amorphous phase of In-Ga-Zn-O with 2:3:1 cation stoichiometry, O atom (bonded to 2 In and 2 Zn; 3.61 Å from the defect) at interstitial H (charge -1; as a hydroxyl; nearest metals Ga at 2.3 Å, Ga at 2.4 Å, In at 2.7 Å, In at 2.8 Å and In at 3.0 Å); r2SCAN (remark: not checked against measurements; a learned potential made the glass; metals trap two of the electrons, and in HSE06 such forms are almost never as stable as charge +1; includes a lasting rearrangement of the glass; without the cell's charged background, about 0.2 eV higher per unit of positive charge; with the core hole its sign may differ); initial-state O 1s core-level shift (CLS) from the mean O binding energy in the defect-free film: 0.14 eV; initial-state ΔBE(O 1s) vs. the same atom without the defect: 0.49 eV
a-Ga-Zn-O (cation ratio Ga:Zn = 5:1), Ga atom (with a share of the trapped electrons; neighbours O at 1.85, 1.91 and 1.97 Å; nearest metal Ga at 2.40 Å; 1.56 Å from the defect) at an O vacancy with one H 2.2 Å away (charge -1; as H on metal; the missing O was bonded to 2 Ga and 1 Zn; the metals nearest to the vacant site are Ga at 1.4 Å, Ga at 1.6 Å, Zn at 2.4 Å, Ga at 2.7 Å and Zn at 3.1 Å); r2SCAN (remark: such values missed their lab check; a learned potential made the glass; metals trap two of the electrons); ⁷¹Ga NMR quadrupolar coupling parameter C_Q: -26.3 MHz; asymmetry parameter of the nuclear quadrupole interaction: 0.43
gas-phase dissociation Pt(CO)3(PMe3) → Pt(CO)2(PMe3) + CO; r2SCAN-D4//ωB97X-D3(BJ) (remark: not checked against measurements); bond cleavage energy at 0 K: 1.01 eV
HF2⁻-mediated Si–N bond breaking in the Si(NH2)3-NH2 cluster model of silicon nitride in water, 2 additional explicit H₂O, etchant at 1 mol L⁻¹, associative reaction path; ωB97M-V/SMD//B3LYP-D4 (remark: this method missed its lab check); complexation free energy at 25 °C (reactant complex minus separated reactants): 26.2 kJ mol⁻¹; ΔG‡(TS1) vs. separated reactants (Si–F formation, 25 °C): 42.4 kJ mol⁻¹; Gibbs free energy of the first intermediate (adduct) relative to the separated reactants at 25 °C: -20.3 kJ mol⁻¹; G(INT2, adduct) − G(separated reactants) at 25 °C: -19.4 kJ mol⁻¹; ΔG(isolated reactants → transition state 2) for cleavage of the Si–N bond at 25 °C: 6.3 kJ mol⁻¹; ΔG of the product complex vs. separated reactants (25 °C): -60.0 kJ mol⁻¹
reaction Rh(hfac)(CO)2* + H* → Rh(CO)2* + Hhfac* on Rh(100), Hhfac: hexafluoroacetylacetone (enol), hfac: hexafluoroacetylacetonate; rev-vdW-DF2 (remark: this method missed its lab check); E_act vs. separately adsorbed reactants: 1.52 eV
HfN (Fm-3m), Sb migration by the vacancy mechanism, on N's site, paired with a vacancy of N; r2SCAN (remark: not checked against measurements; activation energies built on it missed their lab check); migration barrier in all three dimensions: 3.21 eV; highest transition-state energy among the impurity hops, referenced to the ground-state impurity–vacancy complex: 3.05 eV
α-cristobalite SiO2(101) with 4.9 single silanols per nm², band of the bend of OH bonded to Hf and Si (one mode per cell) at the reacting site after the step O-HfCl3* + H2O2 → O-HfCl2(OOH)* + HCl (earlier: HfCl4 binds at O-H and loses Cl as HCl), 1.6 nm² cell; rev-vdW-DF2 (remark: such values missed their lab check in r2SCAN+rVV10; the product may have lower forms); harmonic normal-mode frequency: 1184 1/cm
a shorted capacitor of tetragonal (P4mm) PbTiO3 (001) between Fe(001) electrodes, 17 cation planes thick, ending in PbO, bcc Fe strained to fit the film, abrupt single-domain model; PBEsol on r2SCAN+rVV10 geometries (remark: not checked against measurements; carriers spilled into the film in r2SCAN+rVV10, so barriers and fields reflect a pinned band edge, not the interface); through-thickness electric field in the film (positive along P, negative against it): -1.9 MV/cm
ScAl (Pm-3m), free-standing 0.24 nm thick (110) film, 1 atomic layer, 300 K, current along [001]; RPBE on rescaled r2SCAN geometries (remark: not checked against measurements; the relaxation wasn't fully converged); ballistic conductance per unit width: 4.10 G₀/nm; ballistic electrical conductance divided by cross-section area: 1.32 ×10¹⁵ S/m²; per-area ballistic conductance ratio (G/A)/(G/A)_bulk: 3.47; conductivity normalised by its bulk value at the same constant τ: 3.44; majority-spin fraction of the ballistic conductance: 39 %
interstitial H near the interface of amorphous HfO2 on amorphous Al2O3, 5.8 Å into the amorphous HfO2 from interface 1, bonded to 1 O at charge +1, bonded to 3 Hf at charge -1; HSE06 (remark: one site in one model); total spin magnetic moment (q = +1): 0.00 Bohr magnetons; nearest-neighbor distance of the H atom, to O, charge state +1: 0.999 angstrom; IAO partial charge on H (charge state +1): 0.36 e
amorphous phase of In-Ga-Zn-O with 2:1:3 cation stoichiometry, Zn atom (bonded to 4 O; 3.03 Å from the defect) at an O vacancy holding two H (charge 0; as two H on metals; the missing O was bonded to 3 In and 1 Zn; nearest metals In at 2.0 Å, In at 2.1 Å, Zn at 2.5 Å, In at 2.6 Å and Zn at 3.2 Å); r2SCAN (remark: such values missed their lab check; a learned potential made the glass); electric quadrupole interaction constant C_Q(⁶⁷Zn): -24.3 MHz; asymmetry parameter of the nuclear quadrupole interaction: 0.26
monoclinic hafnium dioxide, interstitial iron, spin state with total moment 2 μB for defect charge 0 and 1 μB for defect charge -1; r2SCAN (remark: such values missed their lab check); lattice relaxation energy in charge state 0, starting from the relaxed structure of charge state -1: 0.75 eV; electron–phonon coupling strength (Huang–Rhys factor) in charge state 0, from the geometry of charge state -1: 30; 1D effective phonon energy ħΩ, charge 0, 0/-1 CCD: 17 meV; 1D effective phonon energy ħΩ, charge -1, 0/-1 CCD: 24 meV